At the PET-OMat-S (machine-learned potential) level, MgV4AlC2 (magnesium vanadium aluminum carbide) in P-6m2 shows a C44 of 78.76 GPa, a Voigt-Reuss-Hill Poisson ratio ν_VRH of 0.225, an isotropic aggregate VP of 7.342 km s⁻¹, an aggregate shear-wave velocity VS of 4.373 km s⁻¹ and a Debye temperature from elastic constants of 618.2 K.
According to PET-MAD-S 1.6 (machine-learned potential), Cs2PbCl2At2 in I4/mmm has a C44 of 6.00 GPa and a Voigt-Reuss-Hill Poisson ratio ν_VRH of 0.235.
At the MEAM (force field) level, Mn3Ni in I4/mmm shows a C44 of 61.10 GPa, a Voigt-Reuss-Hill Poisson ratio ν_VRH of 0.352, an isotropic aggregate VP of 5.213 km s⁻¹, an aggregate shear-wave velocity VS of 2.489 km s⁻¹ and a Debye temperature from elastic constants of 362.8 K.
At the PET-OMat-S (machine-learned potential) level, the Mg-Ga-Pb compound Mg4GaPb in P4/mmm shows a C44 of 21.44 GPa, a Voigt-Reuss-Hill Poisson ratio ν_VRH of 0.284, an isotropic aggregate VP of 3.989 km s⁻¹, an aggregate shear-wave velocity VS of 2.191 km s⁻¹ and a Debye temperature from elastic constants of 248.1 K.
According to PET-OMat-S (machine-learned potential), the Ti-Rh-Pd compound Ti5RhPd4 in P4/mmm has a C44 of 66.34 GPa, a Voigt-Reuss-Hill Poisson ratio ν_VRH of 0.354, an isotropic aggregate VP of 5.128 km s⁻¹, an aggregate shear-wave velocity VS of 2.438 km s⁻¹ and a Debye temperature from elastic constants of 327.2 K.
At the SevenNet-l3i5 (machine-learned potential) level, the Pt-Au compound Pt4Au5 in I4/mmm shows a C44 of 44.50 GPa, a Voigt-Reuss-Hill Poisson ratio ν_VRH of 0.433, an isotropic aggregate VP of 3.320 km s⁻¹, an aggregate shear-wave velocity VS of 1.141 km s⁻¹ and a Debye temperature from elastic constants of 150.1 K.
At the PET-OMat-S (machine-learned potential) level, ScAl3As4S16 in I-4 (remark: doubtful: the cell is unstable against strain in DFT) shows a C44 of 13.82 GPa, a Voigt-Reuss-Hill Poisson ratio ν_VRH of 0.266, an isotropic aggregate VP of 3.389 km s⁻¹, an aggregate shear-wave velocity VS of 1.913 km s⁻¹ and a Debye temperature from elastic constants of 213.4 K.
According to DFT-PBEsol, FrLuS2 (francium lutetium sulfide) in R-3m has a C44 of 28.37 GPa, a Voigt-Reuss-Hill Poisson ratio ν_VRH of 0.242, an isotropic aggregate VP of 3.528 km s⁻¹, an aggregate shear-wave velocity VS of 2.058 km s⁻¹ and a Debye temperature from elastic constants of 225.3 K.